compound; system; functional; remark; intrinsic coercive field from max. dE/dP along the path, forward switching [MV/cm]; theoretical intrinsic coercivity from the steepest slope of the polarization-reversal path, backward [MV/cm]
HfO2:Sn (Pca2₁, Sn on 3.12% of cation sites); zero stress, one Hf31SnO64 SQS supercell, coherent switching path through the t-phase; LDA; "the same calculation in r2SCAN+rVV10 missed its lab check; real films switch at far lower fields"; 19.0; 19.1
polar orthorhombic (Pca21) ZrO2 with 6.25% Si on the cation sites, the dopants filling adjacent cation planes in turn, normal to the b axis; homogeneous switching, Pca2_1 → Pbcm → Pca2_1 with O crossing the cation planes, stress-free Zr30Si2O64 cell; r2SCAN; "the same calculation in r2SCAN+rVV10 missed its lab check; real films switch at far lower fields"; 21.9; 22.0
wurtzite-phase Al0.67Sc0.33N in which phosphorus occupies 8.33% of the anion positions; unstressed, one Al32Sc16P4N44 SQS, uniform polarity inversion across the flat-layer hexagonal state; PBEsol; "the same calculation in r2SCAN+rVV10 missed its lab check; real films switch at far lower fields"; 18.3; 17.7
ZrO2 in its polar orthorhombic Pca2₁ form with Ce replacing 12.5% of the cations, the dopants placed on neighbouring sites; homogeneous switching, Pca2_1 → Pbcm → Pca2_1 with O crossing the cation planes, stress-free Zr28Ce4O64 cell; PBEsol; "the same calculation in r2SCAN+rVV10 missed its lab check; real films switch at far lower fields"; 14.0; 14.0
HfO2:Ti (Pca2₁, Ti on 9.38% of cation sites); stress-free boundary conditions, one quasirandom Hf29Ti3O64 simulation cell, whole-cell polarization switching that swaps polar and spacer layers; PBEsol; "the same calculation in r2SCAN+rVV10 missed its lab check; real films switch at far lower fields"; 11.7; 11.7
vacancy-compensated 12.5 cation% Y-doped ZrO2 in the polar Pca21 structure (3.12% of O sites vacant, dopants grouped on neighbouring cation sites); homogeneous switching, Pca2_1 → Pbcm → Pca2_1 with O crossing the cation planes, stress-free Zr28Y4O62 cell; PBEsol; "the same calculation in r2SCAN+rVV10 missed its lab check; the polar phase is strongly distorted; real films switch at far lower fields"; 18.0; 29.0
wurtzite AlN with Ca on 8.33% of the cation sites and Ta on 4.17% of the cation sites; stress-free, one quasi-random Al42Ca4Ta2N48 cell, uniform polarization reversal through the layered hexagonal structure; LDA; "the same calculation in r2SCAN+rVV10 missed its lab check; real films switch at far lower fields"; 20.8; 21.1
Gd,Ta-codoped polar orthorhombic HfO2 (Pca2₁) with 6.25% Gd and 6.25% Ta on the cation sites; stress-free, one Hf28Gd2Ta2O64 SQS, homogeneous ferroelectric reversal, oxygen shifting across the cation planes via the Pbcm phase; PBEsol; "the same calculation in r2SCAN+rVV10 missed its lab check; real films switch at far lower fields"; 18.3; 18.2
polar orthorhombic (Pca21) ZrO2 with Ce on 6.25% of the cation sites; (001) film at -3% biaxial strain, one quasi-random Zr30Ce2O64 cell, uniform polarization reversal through the tetragonal structure; r2SCAN; "the same calculation in r2SCAN+rVV10 missed its lab check; real films switch at far lower fields"; 9.4; 9.1
wurtzite GaN with 4.17% Y on the cation sublattice; unstressed, one Ga46Y2N48 SQS, uniform polarity inversion across the flat-layer hexagonal state; PBEsol; "the same calculation in r2SCAN+rVV10 missed its lab check; real films switch at far lower fields"; 37.3; 37.3
wurtzite Al0.67Sc0.33N with 4.17% Y on the cation sublattice; unstressed, one Al30Sc16Y2N48 SQS, uniform polarity inversion across the flat-layer hexagonal state; r2SCAN; "the same calculation in r2SCAN+rVV10 missed its lab check; real films switch at far lower fields"; 13.4; 14.1
Ca-substituted polar orthorhombic ZrO2 with Ca on 3.12% of cation sites and 1.56% of the O sites vacant to compensate it; (111) film, +1% biaxial strain, Zr31CaO63 SQS cell, homogeneous polarization switching with polar and spacer layers interchanged; LDA; "the same calculation in r2SCAN+rVV10 missed its lab check; real films switch at far lower fields"; 7.9; 6.6